First-principles data

formula, case, theory, remark, equilibrium charge state for any Fermi level position in the Ge gap [e]
a Ge dangling bond (backed by three Ge) with added OH near the interface of GeO2 on Ge(001), 1.4 Å into the Ge from interface 2, HSE06, one site in one model; shallow levels aren't counted; a lower structure may be missing; the passivant also bonds to other atoms; its depth differs with its charge, 0.00